First-principles data

bare W(110), one impact of a neutral 5 eV H atom, incident along the normal, aimed at a point 0.1 Å from the highest W atom, on a line that passes 0.10 Å from W at the top and 1.48 Å from W 2.1 Å below the top, slab at 0 K by r2SCAN molecular dynamics (remark: one trajectory, not a mean; leaves out the loss to the electrons, which may be larger) -> depth of the lowest point of the H trajectory below the topmost target atom (negative above it) -1.09 Å, minimum projectile–W distance along the trajectory 1.09 Å, energy of the most energetic W recoil in the target 0.11 eV
pristine Si(100) in the p(2×2) asymmetric-dimer structure, one impact of a neutral 25 eV H atom, incident along the normal, aimed at a point 0.1 Å from the highest Si atom, on a line that passes 0.10 Å from Si at the top and 1.82 Å from Si 1.4 Å below the top, slab at 0 K by RPBE molecular dynamics (remark: not checked against measurements; the pseudopotentials make the closest collision's repulsion too low; one trajectory, not a mean) -> depth of the lowest point of the H trajectory below the topmost target atom (negative above it) -0.64 Å, greatest recoil energy of any of the slab's atoms 3.65 eV